Simulation summary

We ran r2SCAN+rVV10 on Li$_{3}$SbO$_{6}$H$_{6}$F$_{2}$ in R-3m and found that its density is 3.26 g/cm^3, its energy above the convex hull of competing phases is 39 meV per atom and its cohesive energy per atom is 3.99 eV atom⁻¹.

We ran r2SCAN+rVV10 on MgTl$_{4}$Te$_{3}$ in I4/mcm and found that its ΔE$_{f}$ is -0.45 eV atom⁻¹.

We ran r2SCAN meta-GGA on the Hf$_{3}$Li$_{5}$N$_{6}$(0001) surface in P31m and found that its surface energy σ is 0.63 J m-2.

We ran r2SCAN+rVV10 on the SnPbPt$_{2}$Ti$_{2}$(110) surface in P-4m2 and found that its surface energy σ is 1.99 J m-2.

When PbLiF$_{3}$ in Pnma is calculated with HSE06 hybrid DFT, the net magnetic moment μ is 0.00 μ_B/atom.

We ran r2SCAN+rVV10 on Ca$_{8}$Sr$_{3}$Ba$_{5}$Si$_{8}$ in Pm and found that its cell volume per atom is 31.7 Å³ per atom.

When YMgBePN4 in I-4 is calculated with HSE06 hybrid DFT, the calculated minimum direct band gap is 4.97 eV and the calculated band gap in the presence of spin-orbit coupling is 4.73 eV.

We ran r2SCAN meta-GGA on TiSrTeO$_{6}$ in P312 and found that its net magnetic moment μ is 0.00 μ_B/atom.

When Mn$_{8}$BeCa$_{7}$Te$_{8}$O$_{48}$ in P1 is calculated with r2SCAN+U, the elastic modulus (E) is 153 GPa.

We ran r2SCAN meta-GGA on Ta$_{2}$AlLa$_{2}$KO$_{10}$ in C2/c and found that its ΔE$_{f}$ is -3.33 eV atom⁻¹.

We ran r2SCAN meta-GGA on a helium interstitial (He$_{\mathrm{i}}$) in Ir$_{7}$Ca$_{4}$As$_{6}$ in Im-3m and found that its difference in total cell magnetic moment (with minus without one interstitial He atom) is 0.00 μ_B.

When the WSn$_{4}$Ti$_{15}$O$_{40}$(110) surface in P1 is calculated with r2SCAN meta-GGA, the surface energy σ is 0.99 J m-2.

When the (100) surface of Ca4Rh3H12 in Im-3m is calculated with r2SCAN meta-GGA, the work function φ is 1.65 eV.

When Dy$_{2}$Cs$_{2}$SeS$_{3}$ in R-3m is calculated with HSE06 hybrid DFT (remark: 4f levels left out), the calculated minimum direct band gap is 2.80 eV and the calculated band gap in the presence of spin-orbit coupling is 2.71 eV.

We ran r2SCAN+rVV10 on perovskite CaCsH$_{3}$ and found that its shear elastic modulus is 22 GPa and its elastic modulus (E) is 51 GPa.

We ran r2SCAN meta-GGA on SnMnRu$_{2}$ in Cmcm and found that its cell volume per atom is 15.0 Å³ per atom.